{"formula": "3C-SiC (F-43m) containing 1.8×10²¹ cm⁻³ of substitutional In_C (3.7% of the C sublattice)", "case": "periodically doped with neutral impurities, r2SCAN cell parameters from before doping, excluding SOC", "xc": "HSE06 on r2SCAN geometries", "remark": "not checked against measurements; dopant states pin the Fermi level, so the carrier count is an estimate", "shift on doping of the second-lowest level into which the valence band edge splits (majority spin) [eV]": 1.946}